Computed values

At the r2SCAN+rVV10 level, orthorhombic RbCH₄ (Pnma) shows an ε_1 at 633 nm of -1.4 and an imaginary part of the relative permittivity at 633 nm of 0.31. According to r2SCAN+rVV10, Ba2LaMnSe5 (Cmc21) has an electric field gradient (EFG) V_zz at lanthanum nuclei of 4.74 ×10²¹ V/m², a η_Q(La) of 0.68, a magnitude of C_Q(La) of 23.6 MHz, a maximum lanthanum nuclear quadrupole resonance (NQR) frequency of 4.81 MHz, an electric field gradient (EFG) V_zz at manganese nuclei of -5.26 ×10²¹ V/m² and a η_Q(Mn) of 0.79.